First-principles data

At the PBEsol level, monoclinic Au1 Cu2 Pd3 Pt2 [C2/m] (+2.4% [010] uniaxial strain) shows a D(E) averaged from about 0.2 eV below to about 0.2 eV above E_F of 0.835 states/eV per atom, an energy relative to the unstrained structure of 2.981 meV atom⁻¹ and an axial stress under uniaxial loading (tensile positive) of 3.106 GPa.